Calculated properties

According to GFN1-xTB (tight binding), Ga₅NAs₄ (Imm2) has a volume per atom of 21.3 Å^3/atom.
According to r2SCANh, ordered GaP₀.₅As₀.₅ (P3m1) (ε_biax = -1% in the (0001) plane) has a computed smallest direct gap of 1.948 eV. Experiment gives GaP0.5As0.5 (alloy, F-43m) a smallest direct gap of 2.04 eV (polycrystal, 1e+17 carriers per cm³, 300 K, electroreflectance).